PBEsol + Landauer transport gives O at the asymmetric 104° grain boundary (2 -3 5)/(-1 0 -1) in MnP-type NiSi (putative ground state, 3.16 solutes/nm²) (remark: the same calculation in r2SCAN missed its lab check on pure metals' clean boundaries; the solute changed the boundary's structure; may depend on the cell's size; may not be converged) a ΔRA relative to the clean boundary of 0.44 fΩ m², a specific resistance of 2.29 fΩ m², an average electron reflection coefficient, incident from the (2 -3 5) grain of 56.5 %, an average electron reflection coefficient, incident from the (-1 0 -1) grain of 59.8 % and a conductance per area from the Landauer formula of 0.2539 ×10¹⁵ S/m².
CCSD(T)//ωB97X-D3(BJ) predicts that the gas-phase ion-pair formation e⁻ + In(O)Me → InMe⁺ + O⁻ + e⁻ (remark: not checked against measurements) has a thermodynamic energy threshold E_thr at 0 K of 9.48 eV.
r2SCAN predicts that an O atom (bonded to 2 In, 1 Ga and 1 Zn; to 2 In and 1 Ga without the defect; 3.63 Å from the defect) at interstitial H (charge -1; as a hydroxyl; nearest metals In at 2.6 Å, In at 2.7 Å, In at 3.0 Å, Zn at 3.0 Å and In at 3.2 Å) in amorphous In-Ga-Zn oxide (In:Ga:Zn = 4:2:3) (remark: not checked against measurements; a learned potential made the glass; metals trap two of the electrons, and in HSE06 such forms are almost never as stable as charge +1; without the cell's charged background, about 0.2 eV higher per unit of positive charge; with the core hole its sign may differ) has a ΔEB(O 1s, initial state) with respect to the pristine-film O average of -0.54 eV and an initial-state chemical shift of the O 1s XPS binding energy from the same atom's defect-free value of -0.14 eV.
transition-state theory on rev-vdW-DF2//r2SCAN+rVV10 gives bis(ethylcyclopentadienyl)ruthenium adsorbed on a full inhibitor layer of pivalic acid (bound by tBuCOOH → C5H9O2* + ½ H2; 3.4 per nm²) on bare Cu(111) (1.48 nm² cell, gas at 10 Pa) (remark: not checked against measurements; with estimated vibrations) a log₁₀ of the equilibrium fractional surface coverage of the undissociated molecule at 250 °C, reactions excluded of -10.4.
r2SCAN-D4/SMD//B3LYP-D4 gives the aqueous cleavage of the Si-O bond of Si(OH)3-OB(OH)2 (a cluster model of borosilicate glass) by HF (3 further explicit waters, etchant at 1 mol/L, associative path) (remark: this method missed its lab check; in ωB97M-V/SMD it lies below a neighboring minimum, so is no barrier from that side) a Gibbs free energy of the second transition state (H transfer) relative to the separated reactants at 25 °C of 19.1 kJ mol⁻¹ and a Gibbs free energy of TS3 (Si-O bond cleavage) relative to the separated reactants at 25 °C of 28.2 kJ mol⁻¹.
PBE0-D3(BJ)//ωB97X-D3(BJ) predicts that the reaction AlH3(CO)(g) + e⁻ → AlH3(g) + CO⁺(g) + 2e⁻ (remark: not checked against measurements) has a thermodynamic energy threshold E_thr at 0 K of 14.50 eV.
LAK on r2SCAN geometries predicts that an O atom (bonded to 1 In, 1 Ga and 2 Zn; 2.58 Å from the defect) at an O vacancy holding one H (charge +1; as H on metal; the missing O was bonded to 3 In and 1 Zn; nearest metals In at 1.8 Å, In at 2.5 Å, In at 2.8 Å, In at 2.9 Å and Zn at 3.0 Å) in a-InGaZnO4 at a low density of 5.53 g/cm³ (remark: such values missed their lab check; a learned potential made the glass) has a C_Q(¹⁷O) of 3.82 MHz.
scalar-relativistic r2SCAN predicts that an isolated pair of neutral K and Zr atoms (lowest electronic state found) has an E_HOMO at R = 0.25 Å of -3.66 eV, an E_HOMO at R = 0.3 Å of -3.81 eV, an E_HOMO at R = 0.35 Å of -4.70 eV, an E_HOMO at R = 0.4 Å of -3.14 eV, an E_HOMO at R = 0.45 Å of -3.08 eV and an E_HOMO at R = 0.5 Å of -3.30 eV.
PBEsol ΔSCF on HSE06 geometries gives an Al atom (bonded to 3 O at 1.73 to 1.88 Å; 1.6 Å from the defect's centre; 1.1 Å into the amorphous Al2O3 from the interface) at an O vacancy (charge 0; 1.2 Å into the amorphous Al2O3 from the interface) in a stack of amorphous SiO2 capped with amorphous Al2O3 (remark: atoms' shifts narrowly missed their lab check; one small model of the interface; the frozen core made Al's shifts 12% off in test molecules) an Al 2p chemical shift from the average binding energy in the bulk-like region of the amorphous Al2O3 in the absence of the defect of -0.84 eV, an Al 2p initial-state shift with respect to the average binding energy in the interior of the amorphous Al2O3 without the defect of -0.29 eV and an Al 2p CLS, screening part (ref. mean line inside defect-free a-Al2O3) of -0.55 eV.
r2SCAN on r2SCAN+rVV10 geometries gives an Al atom (bonded to 3 C, and to Si of the surface) of intact adsorbed AlEt3 on bare Si(100), with buckled dimers (p(2×2)) (coverage 0.85 per nm²) (remark: at best metastable, as a reacted form is lower) a net Bader charge of the aluminum atom in the ground state of 2.20 e, a Bader charge of Al with the core hole (hole charge included) of 1.89 e and a number of electrons gained by the adsorbate on core-hole formation from Bader analysis, which overestimates the charge transfer of 0.65.
optB88-vdW//PBE0-D3(BJ) predicts that the gas-phase reaction Al(N(CH3)2)2(MeCp) → AlH(N(CH3)2)2 + cyclo[C(CH2)CHCHCHCH] (remark: the same calculation in ωB97M-V missed its lab check on main-group barriers; a bond opens before this saddle, over an unknown barrier) has an enthalpy of activation at 298 K for a single step of 166.1 kJ mol⁻¹.
detailed balance with unit sticking on RPBE//rev-vdW-DF2 predicts that CO* on Al/Sc-terminated Al3Sc(111) (remark: the same calculation in rev-vdW-DF2 missed its lab check on binding energies; some starts fell apart, so it may be short-lived) has a base-10 logarithm of the desorption rate constant in s⁻¹ at 200 °C of 7.5, a base-10 logarithm of the desorption rate constant in s⁻¹ at 300 °C of 8.8 and a base-10 logarithm of the desorption rate constant in s⁻¹ at 400 °C of 9.7.